First-principles data

compound	space group	method	net magnetic moment [μB/atom]
cubic Co1 Ga2 Ni1	Fm-3m	r²SCAN	0.34